ordered Cs0.75Rb0.25O in C2, monoclinic | revPBE (remark: doubtful: it includes the strain energy of another functional's geometry) | energy of mixing ΔE_mix (reference states: CsO and RbO, both in space group Immm) 2.882 meV/atom